* ordered Ge$_{0.9}$Si$_{0.1}$ [R3m], P$_{Ge}$ (site 8 of 9), doped with 11.1% phosphorus: GFN1-xTB (tight binding) computed gap between filled and empty levels 0.000 eV
* Hf$_{2}$S$_{2}$Se$_{4}$Zr [P3m1], As$_{Se}$ (site 3 of 4), 1 out of 16: PBE (remark: doubtful: the moment doesn't fit the electron count, so bands are partly filled on this k-mesh) computed gap between filled and empty levels 0.000 eV
* ordered Si$_{0.5}$Ge$_{0.5}$ [P$\bar{6}$m2], Sb$_{Si}$ (next to 4 Si), 1 out of 16: optB88-vdW computed gap between filled and empty levels 0.000 eV
* K2SbNbO6 [Amm2], N substituting for O (next to 2 Nb), 8.33% N: r2SCAN computed gap between filled and empty levels 0.000 eV
* MoS$_{2}$Te$_{2}$W [P3m1], Sb$_{S}$ (next to 3 Mo), doped with 25% antimony: optB88-vdW computed gap between filled and empty levels 0.000 eV
* magnesium oxide (MgO), neutral V$_{Mg}$, supercell size: 32 atoms: PBE0 computed gap between filled and empty levels 0.000 eV, net spin moment of the cell 1.997 μB, largest spin moment on one atom 0.202 μB
* B20 CoSi [P213], neutral Co vacancy, 32-atom cell: PBE+rVV10L computed gap between filled and empty levels 0.000 eV
* MoPb$_{2}$ [P3$_{1}$12], Sn$_{Pb}$, 1 out of 18: PBE computed gap between filled and empty levels 0.000 eV
* Cd$_{3}$S$_{5}$TeZn$_{3}$ [P3m1]: optB86b-vdW computed gap between filled and empty levels 0.111 eV
* ordered Sn$_{0.2}$Si$_{0.8}$C [P3m1], P$_{C}$ (site 3 of 5), 1 out of 20: LDA computed gap between filled and empty levels 0.000 eV
* In2PAs [P-4m2], S substituting for As, 1 in 8: PW91 computed gap between filled and empty levels 0.000 eV
* HfSSi [P4/nmm], (001) biaxial strain, ε$_{∥}$ = -1%: LDA computed gap between filled and empty levels 0.078 eV
* B$_{2}$NP [R3m], Se$_{P}$, 1 out of 7: PBEsol computed gap between filled and empty levels 0.000 eV
* α-Bi$_{2}$O$_{5}$Se, Ge$_{Bi}$ (3-fold site), 1 out of 8: r²SCAN+rVV10 computed gap between filled and empty levels 1.200 eV
* S$_{3}$SeSnTi [P3m1], Bi$_{Sn}$, 1 out of 4: r2SCAN (remark: doubtful: the moment doesn't fit the electron count, so bands are partly filled on this k-mesh) computed gap between filled and empty levels 0.000 eV
* CRh$_{3}$Y [Pm$\bar{3}$m]: vdW-DF-cx computed gap between filled and empty levels 0.000 eV
* ordered W$_{0.5}$Mo$_{0.5}$Se$_{2}$ [P$\bar{6}$m2], N$_{Se}$ (next to 3 W), 1 out of 16: HSE06 (remark: doubtful: the step to a band edge, which was taken from another method's bands, may not hold here) computed gap between filled and empty levels 0.000 eV
* O$_{8}$Sn$_{3}$Zn$_{2}$ [P6$_{3}$mc], neutral V$_{Sn}$, supercell size: 26 atoms: HSE06 computed gap between filled and empty levels 1.138 eV, net spin moment of the cell 4 μB, largest spin moment on one atom 0.735 μB
* silver manganese phosphate (AgMnPO$_{4}$) [P$\bar{1}$], Si$_{P}$ (site 1 of 2), 1 out of 4: r2SCAN computed gap between filled and empty levels 0.000 eV
* BiSbSnTe$_{4}$ [R3m], Ge$_{Bi}$, 1 out of 4: LDA computed gap between filled and empty levels 0.000 eV
* ordered Mg$_{0.5}$Zn$_{0.5}$O [P3m1], Ni$_{Zn}$, 1 out of 9: HSE06 computed gap between filled and empty levels 2.152 eV, net spin moment of the cell 2 μB, largest spin moment on one atom 1.716 μB
* ordered In$_{0.5}$Ga$_{0.5}$Sb [P3m1], Hg$_{Ga}$, 1 out of 9: PBE computed gap between filled and empty levels 0.000 eV
* N$_{4}$PbSi$_{2}$ [I$\bar{4}$2d]: mBJ computed gap between filled and empty levels 1.466 eV
* ordered Sb$_{2}$Te$_{2.5}$Se$_{0.5}$ [P1], Bi$_{Te}$ (site 2 of 5), 1 out of 20: RPBE computed gap between filled and empty levels 0.000 eV
* InGa3Se4 [P3m1], neutral Se vacancy (site 2 of 4), 32-atom cell: HSE06@PBE computed gap between filled and empty levels 0.616 eV
* ordered MoS$_{0.5}$Te$_{1.5}$ [P$\bar{3}$m1], In$_{Mo}$ (next to 6 Te), 1 out of 12: rev-vdW-DF2 computed gap between filled and empty levels 0.000 eV
* Hf$_{2}$O$_{5}$Rb$_{2}$ [P4/mmm], Na$_{Rb}$ (20-fold site), 1 out of 8: PBE computed gap between filled and empty levels 1.982 eV
* niobium diphosphide (NbP$_{2}$) [C2/m]: PBE0 computed gap between filled and empty levels 0.000 eV
* silver copper sulfide (AgCuS) [Cmcm], Pb$_{Ag}$, 1 out of 8: PBEsol+D3 computed gap between filled and empty levels 0.000 eV
* MgZn3O4 [Cm], Cu substituting for Mg (site 2 of 2), 1 in 4: HSE06+D4 computed gap between filled and empty levels 2.637 eV, net spin moment of the cell 1 μB, largest spin moment on one atom 0.776 μB
* AsGa$_{4}$PSb$_{2}$ [Pm], Se$_{P}$, 1 out of 4: PBE computed gap between filled and empty levels 0.000 eV
* hexagonal barium iodide, Te$_{I}$ (11-fold site), doped with 8.33% tellurium: PBE0 computed gap between filled and empty levels 2.151 eV, net spin moment of the cell 1 μB, largest spin moment on one atom 0.454 μB